When In2Te5 (Cc) is calculated with r²SCAN+rVV10, the exfoliation energy is 18.5 meV/Å², the exfoliation energy is 95 meV/atom and the layer ionisation energy is 5.23 eV. When MnCr3Se8 (R-3m, No. 166) is calculated with r²SCAN+rVV10, the exfoliation energy is 23.3 meV/Å², the exfoliation energy is 82 meV/atom, the exfoliation energy from a better stacking is 27.6 meV/Å², the layer states at Fermi level is 0.49 per eV per atom and the layer work function is 5.97 eV. When SrTe2F10 (C2/c, No. 15) is calculated with r²SCAN+rVV10, the exfoliation energy is 28.4 meV/Å², the exfoliation energy is 49 meV/atom and the layer ionisation energy is 7.88 eV. When C6H5AgN2O2S (P21/c, No. 14) is calculated with r²SCAN+rVV10, the exfoliation energy is 19.0 meV/Å², the exfoliation energy is 20 meV/atom, the layer ionisation energy is 5.42 eV and the layer electron affinity is 2.95 eV. We ran r²SCAN+rVV10 on Ba8NiAu2 (C2/m, No. 12) and found that its exfoliation energy is 37.3 meV/Å², its exfoliation energy is 235 meV/atom, its layer states at Fermi level is 0.68 per eV per atom, its layer work function is 2.44 eV and its layer thickness between outermost nuclei is 5.12 Å. We ran r²SCAN+rVV10 on lead(II) selenide (I4/mmm, No. 139) and found that its exfoliation energy is 16.7 meV/Å², its exfoliation energy is 79 meV/atom, its exfoliation energy from a better stacking is 30.4 meV/Å² and its layer ionisation energy is 4.60 eV. We ran r²SCAN+rVV10 on Ba2RhPt (R3m, No. 160) and found that its exfoliation energy is 32.9 meV/Å², its exfoliation energy is 142 meV/atom, its layer states at Fermi level is 0.51 per eV per atom, its layer work function is 2.73 eV and its layer net moment is 0.50 μB per formula unit. When Nb3SIBr6 (P3m1) is calculated with r²SCAN+rVV10, the exfoliation energy is 18.6 meV/Å², the exfoliation energy is 76 meV/atom, the layer step in vacuum level is 1.06 eV, the layer thickness between outermost nuclei is 3.43 Å and the layer strain when freed is 0.0 %. When LaHP2O7·3H2O (Aea2, No. 41) is calculated with r²SCAN+rVV10, the exfoliation energy is 28.7 meV/Å², the exfoliation energy is 33 meV/atom, the exfoliation energy without relaxing the layer is 44.2 meV/Å² and the layer ionisation energy is 7.62 eV. When IrTeSe (P3m1, No. 156) is calculated with r²SCAN+rVV10, the exfoliation energy is 45.0 meV/Å², the exfoliation energy is 189 meV/atom, the layer states at Fermi level is 0.67 per eV per atom, the layer step in vacuum level is 0.24 eV and the layer thickness between outermost nuclei is 2.82 Å. When Mn3Br7Cl (P3m1, No. 156) is calculated with r²SCAN+U+rVV10, the exfoliation energy is 13.3 meV/Å², the exfoliation energy is 58 meV/atom, the exfoliation energy from a better stacking is 13.9 meV/Å² and the layer states at Fermi level is 0.50 per eV per atom. We ran r²SCAN+rVV10 on MoTeS (R3m, No. 160) and found that its exfoliation energy is 29.0 meV/Å², its exfoliation energy is 94 meV/atom, its layer step in vacuum level is 1.52 eV and its layer thickness between outermost nuclei is 3.35 Å. When TiP2O6F2 (P-3m1, No. 164) is calculated with r²SCAN+rVV10, the exfoliation energy is 17.8 meV/Å², the exfoliation energy is 38 meV/atom, the layer ionisation energy is 8.15 eV, the layer electron affinity is 5.32 eV and the layer thickness between outermost nuclei is 6.13 Å. When AcHAt2 (R3m, No. 160) is calculated with r²SCAN+rVV10, the exfoliation energy is 14.1 meV/Å², the exfoliation energy is 59 meV/atom and the layer ionisation energy is 6.43 eV. We ran r²SCAN+rVV10 on CrSeS (P-3m1) and found that its exfoliation energy is 20.8 meV/Å², its exfoliation energy is 62 meV/atom, its exfoliation energy from a better stacking is 21.6 meV/Å² and its layer step in vacuum level is 0.69 eV. We ran r²SCAN+rVV10 on Ca2FeRuB2 (P-4m2) and found that its exfoliation energy is 75.4 meV/Å², its exfoliation energy is 174 meV/atom, its layer states at Fermi level is 0.30 per eV per atom, its layer work function is 3.38 eV and its layer net moment is 2.02 μB per formula unit. We ran r²SCAN+rVV10 on Ho2Te5 (Cmcm, No. 63) (remark: 4f levels left out) and found that its exfoliation energy is 23.5 meV/Å², its exfoliation energy is 32 meV/atom, its layer states at Fermi level is 0.15 per eV per atom, its layer work function is 4.88 eV and its layer thickness between outermost nuclei is 17.89 Å. We ran r²SCAN+rVV10 on TeSe2 (R-3m, No. 166) and found that its exfoliation energy is 12.3 meV/Å², its exfoliation energy is 55 meV/atom and its exfoliation energy from a better stacking is 20.7 meV/Å². We ran r²SCAN+rVV10 on BaFeC (P4/nmm) and found that its exfoliation energy is 64.5 meV/Å², its exfoliation energy is 137 meV/atom, its layer states at Fermi level is 1.08 per eV per atom, its layer work function is 3.17 eV and its layer thickness between outermost nuclei is 5.27 Å. When Ta2MoSe6 (C2/m, No. 12) is calculated with r²SCAN+rVV10, the exfoliation energy is 22.6 meV/Å², the exfoliation energy is 77 meV/atom, the exfoliation energy from a better stacking is 23.9 meV/Å², the layer work function is 5.33 eV and the layer thickness between outermost nuclei is 3.54 Å. When Ba6PtP2 (C2/m) is calculated with r²SCAN+rVV10, the exfoliation energy is 35.3 meV/Å², the exfoliation energy is 217 meV/atom, the layer states at Fermi level is 0.94 per eV per atom, the layer work function is 2.71 eV and the layer thickness between outermost nuclei is 3.47 Å. When MgCo5MnO12 (P1, No. 1) is calculated with r²SCAN+U+rVV10, the exfoliation energy is 25.2 meV/Å², the exfoliation energy is 27 meV/atom, the layer step in vacuum level is 0.22 eV, the layer net moment is 2 μB per formula unit and the layer thickness between outermost nuclei is 6.74 Å. We ran r²SCAN+rVV10 on AlS (C2/m) and found that its exfoliation energy is 13.9 meV/Å², its exfoliation energy is 44 meV/atom, its layer ionisation energy is 5.26 eV and its layer electron affinity is 3.22 eV. We ran r²SCAN+rVV10 on Nb3TeICl6 (P3m1, No. 156) and found that its exfoliation energy is 13.8 meV/Å², its exfoliation energy is 53 meV/atom, its layer step in vacuum level is 0.56 eV, its layer thickness between outermost nuclei is 3.93 Å and its layer strain when freed is 0.2 %. When Cd(H2PO4)2·2H2O (P21/c, No. 14) is calculated with r²SCAN+rVV10, the exfoliation energy is 34.1 meV/Å², the exfoliation energy is 75 meV/atom, the exfoliation energy without relaxing the layer is 61.8 meV/Å² and the layer ionisation energy is 7.28 eV. We ran r²SCAN+rVV10 on PdSe2 (P-3m1) and found that its exfoliation energy is 29.9 meV/Å², its exfoliation energy is 121 meV/atom, its layer ionisation energy is 5.70 eV and its layer electron affinity is 4.90 eV. When rhenium ditelluride (P-1, No. 2) is calculated with r²SCAN+rVV10, the exfoliation energy is 20.7 meV/Å², the exfoliation energy is 76 meV/atom and the layer ionisation energy is 4.81 eV. We ran r²SCAN+rVV10 on CeHBr2 (R3m, No. 160) and found that its exfoliation energy is 13.0 meV/Å², its exfoliation energy is 46 meV/atom, its layer ionisation energy is 5.21 eV, its layer electron affinity is 4.25 eV and its layer thickness between outermost nuclei is 3.89 Å. When TiTeSe (P2/m) is calculated with r²SCAN+rVV10, the exfoliation energy is 21.4 meV/Å², the exfoliation energy is 82 meV/atom, the layer states at Fermi level is 0.30 per eV per atom, the layer band overlap is 0.55 eV and the layer work function is 5.12 eV. When niobium oxydibromide (C2, No. 5) is calculated with r²SCAN+rVV10, the exfoliation energy is 14.9 meV/Å², the exfoliation energy is 51 meV/atom, the layer ionisation energy is 5.97 eV and the layer electron affinity is 4.85 eV. We ran r²SCAN+rVV10 on CeCmPo6 (Amm2) and found that its exfoliation energy is 22.2 meV/Å², its exfoliation energy is 57 meV/atom, its layer states at Fermi level is 0.32 per eV per atom, its layer step in vacuum level is 0.06 eV and its layer thickness between outermost nuclei is 9.47 Å. When TiSiTe (P4/nmm) is calculated with r²SCAN+rVV10, the exfoliation energy is 28.7 meV/Å², the exfoliation energy is 60 meV/atom, the layer states at Fermi level is 0.31 per eV per atom, the layer work function is 4.95 eV and the layer thickness between outermost nuclei is 6.64 Å.